formula; symmetry; case; functional; remark; result
Li4GeO4; Cmcm; O vacancy, site 8f at 0 0.2 0.51; r2SCAN with HSE06 band edges; further charges may be stable; emission FWHM at 300 K for electron capture in charge state +1 0.75 eV
Ca3Si8P14; P2_1/c; sulfur substitutional on phosphorus, site multiplicity 4, Wyckoff letter e, coordinates 0.41 0.1 0.29; r2SCAN with HSE06 band edges; further charges may be stable; free-to-bound emission linewidth at 300 K (hole capture in charge state -1) 0.37 eV
HgMgSe2; P3m1; interstitial mercury; r2SCAN+rVV10 with HSE06 band edges; further charges may be stable; free-to-bound emission linewidth at 300 K (hole capture in charge state 0) 0.33 eV
BeGeN2; Pna2_1; chromium substitutional on germanium; r2SCAN with HSE06 band edges; -; free-to-bound emission linewidth at 300 K (hole capture in charge state -1) 0.61 eV
aluminium tantalate; C2/m; interstitial oxygen; r2SCAN with HSE06 band edges; further charges may be stable; free-to-bound emission linewidth at 300 K (hole capture in charge state -2) 0.69 eV
Be2PN3; Cmc2_1; nitrogen monovacancy, Wyckoff 8b, (x, y, z) = (0.16, 0.17, 0.38); r2SCAN with HSE06 band edges; further charges may be stable; free-to-bound emission linewidth at 300 K (hole capture in charge state -1) 0.75 eV
R-Nb2O5; C2/m; O vacancy, site 4i at 0.15 0 0.51; hybrid DFT (HSE06); further charges may be stable; free-to-bound emission linewidth at 300 K (hole capture in charge state +1) 0.54 eV
TeSe3O; P1; N on O's site, site 1a at 0.33 0.8 0.02; r2SCAN+rVV10 with HSE06 band edges; further charges may be stable; emission FWHM at 300 K for electron capture in charge state 0 0.39 eV